DFT results

Compound	Case	Method	Remark	ΔV_vac relative to the unmodified surface, referenced to the bulk-like potential in the slab interior [eV]
initially bare HfO2(-111) (monoclinic phase) + 3.1 HBr/nm² adsorbed	1.31 nm² cell	HSE06//r²SCAN+rVV10	a rebuilt layer, which a real surface needn't reach	0.45
clean p(2×2)-reconstructed Si(100) surface with asymmetric (buckled) dimers after uptake of 5.1 HCl/nm²	1.18 nm² cell	rev-vdW-DF2//r²SCAN+rVV10	a rebuilt layer, which a real surface needn't reach; r2SCAN+rVV10 missed its lab check on level shifts	0.50
AlN(10-10), with one OH on each top Al and one H on each top N, after adsorbing 6.5 HCl per nm²	0.93 nm² cell	HSE06//r²SCAN+rVV10	a rebuilt layer, which a real surface needn't reach; the starting surface has a lower form	0.75
amorphous SiO2 with F (rearranged, 2.8 HF adsorbed per nm²)	1.45 nm² cell	rev-vdW-DF2//r²SCAN+rVV10	a rebuilt layer, which a real surface needn't reach; one patch of a glass that a learned potential made	-0.50
β-Si3N4(0001) with 6.0 NH2 per nm² and 6.0 NH per nm², after exchanging 6.0 NH2 per nm² for Br	1.50 nm² cell	HSE06//r²SCAN+rVV10	-	2.25
initially bare rutile TiO2(110) surface at HCl coverage of 3.5 nm⁻²	1.15 nm² cell	r²SCAN+rVV10	a rebuilt layer, which a real surface needn't reach; sensitive to the slab's thickness	0.48